Computed values

Crystal & Functional & Interface energy [J/m²] \\
\hline
Zr₂Si on Si (110), with Er segregation & r2SCAN & 0.24 \\